Formula; System; Functional; Remark; d(Al–O) [angstrom]; d(Al–C) [angstrom]; Height z (z = 0 at the top heavy atom of the adsorbate-free surface) [angstrom]
ruthenium (0001) bearing a complete H adlayer in the fcc positions; "Al atom (in a molecule with no bond to the surface; bonded to O and 2 C) of intact adsorbed AlMe2(OiPr), coverage 0.99 per nm²"; r²SCAN+rVV10; at best metastable, as a reacted form is lower; 1.71; 1.95; 3.5